Simulation summary

Formula & Space group & Theory & Result & measured \\
\hline
Ag2In3Sr2 & C2/m, no. 12 & DFT (r2SCAN) & 4d-projected electron count per Ag site in the occupied bands 9.8; band center ε_4d − EF of occupied Ag states -5.22 eV; 5s-projected electron count per In site in the occupied bands 1.4; band center ε_5s − EF of occupied In states -5.45 eV; 5p-projected electron count per In site in the occupied bands 2.6; band center ε_5p − EF of occupied In states -2.30 eV & - \\
In2Mg2Pt3 & R-3m, no. 166 & DFT (r2SCAN) & In quadrupolar coupling constant CQ (absolute value) 249 MHz; highest zero-field quadrupole resonance frequency of the In nuclei 41.4 MHz & - \\
Al2Pd7Sn & I4/mmm, no. 139 & DFT (r2SCAN) & closest Pd–Al contact distance 2.49 Å; Pd–Pd nearest-neighbor distance 2.82 Å; closest Pd–Sn contact distance 2.82 Å & - \\
CaFeO12P3Ti & R3c, no. 161 & r²SCAN+U & largest on-site spin moment (sphere-integrated) 4.03 μ_B; mean spin splitting ⟨ΔEs⟩ of the filled bands (topmost 1 eV) 0.006 eV; mean spin-splitting energy over the first 1 eV of the unoccupied bands 0.003 eV; relative energy of the lowest-lying non-altermagnetic spin structure (lowest altermagnet taken as zero) 6.1 meV per magnetic atom & - \\
InPO4·H2O & P-1 & DFT (r2SCAN) & energy above the convex hull 0.0 meV per atom; cohesive energy 4.60 eV per atom; density ρ 4.07 g/cm^3 & density 4.088 g/cm³ (triclinic, calculated from X-ray cell) \\
VIrZn2 & F-43m & DFT (r2SCAN) & enthalpy of formation -0.3 eV per atom & - \\
C7H12O10PbS & P-1, no. 2 & r²SCAN+rVV10 shifted to the HSE06 gap & lowest photon energy with direct absorption coefficient α_dir ≥ 1 μm⁻¹ 4.49 eV; theoretical absorption threshold measured from the band-gap energy 0.17 eV; lowest photon energy with direct absorption coefficient α_dir ≥ 10 μm⁻¹ 4.58 eV; direct contribution to the absorption coefficient at 589 nm 0.00 per μm; ideal solar cell efficiency for a 0.5 μm thick absorber with direct absorption only 0.0 % & - \\
Ca2ScY & P4mm, no. 99 & DFT (r2SCAN) & hyperbolic bandwidth 0.00 eV; average interband ε₂ between 800 and 2500 nm 36 & - \\
RaPtAsO6 & P312 & DFT (r2SCAN) & magnitude of the spin contribution to the platinum magnetic moment in the presence of SOC 0.28 μ_B; total ms (with SOC) 0.94 μB per formula unit & - \\
Co3Hf2Ru & R-3m, no. 166 & DFT (r2SCAN) & magnitude of the spin contribution to the hafnium magnetic moment in the presence of SOC 0.22 μ_B; magnitude of the spin contribution to the cobalt magnetic moment in the presence of SOC 1.59 μ_B; magnitude of the spin contribution to the ruthenium magnetic moment in the presence of SOC 0.56 μ_B; total ms (with SOC) 4.30 μB per formula unit & - \\
AgAlV & P4/nmm, no. 129 & DFT (r2SCAN) & G 67.9 GPa; elastic modulus (E) 174 GPa; Poisson's coefficient ν 0.28; density ρ 6.79 g/cm^3; bulk modulus −V(∂P/∂V) 131 GPa; universal anisotropy index A^U 0.67 & - \\
C4O2Ti9 & P-3c1, no. 165 & DFT (r2SCAN) & μ0M 0.052 T; P(EF) -16 % & - \\
Nb9Mo7 & Pm-3m & DFT (r2SCAN) & bulk modulus K 218 GPa & - \\
Ba2NNiSb & P4/mmm, no. 123 & r²SCAN+rVV10 & imaginary part of the interband dielectric function at 0.5 eV 3.1; imaginary part of the interband dielectric function at 0.75 eV 2.5; imaginary part of the interband dielectric function at 1 eV 3.3; imaginary part of the interband dielectric function at 1.25 eV 3.7; imaginary part of the interband dielectric function at 1.5 eV 3.6; imaginary part of the interband dielectric function at 2 eV 4.6 & - \\
HfPd5Sb & P4/mmm, no. 123 & DFT (r2SCAN) & resistivity–mean free path product along the worst axis 51.1 ×10⁻¹⁶ Ω m² & - \\
AcPt2Sr & Amm2, no. 38 & DFT (r2SCAN) & DOS at the Fermi level (SOC included) 0.48 per eV per atom & - \\
K2LiNbO4 & C2/m, no. 12 & DFT (r2SCAN) & ⟨V_Bader⟩(K) 20.4 Å^3; ⟨V_Bader⟩(Li) 3.1 Å^3; ⟨V_Bader⟩(Nb) 12.0 Å^3; ⟨V_Bader⟩(O) 19.7 Å^3 & - \\
CuPbSm & P63mc, no. 186 & DFT (r2SCAN) & resistivity–mean free path product along the worst axis 144 ×10⁻¹⁶ Ω m² & - \\
Br4KOV & C2, no. 5 & r²SCAN+rVV10 & volume 26 Å^3/atom & - \\
C2NbY & R-3m, no. 166 & DFT (r2SCAN) & theoretical bandgap 0.0 eV & - \\
C10H8N4O2 & P-1, no. 2 & hybrid DFT (HSE06) & theoretical smallest direct band-gap energy Eg,dir 2.92 eV; theoretical Eg^SOC 2.92 eV & - \\
NaLa2AlS5 & Cmc21 & r²SCAN+SOC & valence-band spin splitting 0.00 meV; SOC-induced conduction-band spin splitting 1 meV & - \\
CoAs2O6 & P-31m & r²SCAN+U & effective hole mass parallel to the ab plane 6.5 mₑ; effective mass of holes in the c direction 20 mₑ & - \\
Ba3F2N5Ta2 & I4/mmm, no. 139 & DFT (r2SCAN) & μ0M 0.019 T; P(EF) -39 % & - \\